DFT results

- monoclinic AgBO2 (Cc), F at the O position, Wyckoff position 4a at (0.26, 0.14, 0.73), chemical potentials set by the host's decomposition phases: r2SCAN with HSE06 band edges formation energy at the VBM for charge state +1 1.04 eV, formation energy at the VBM for charge state -1 3.37 eV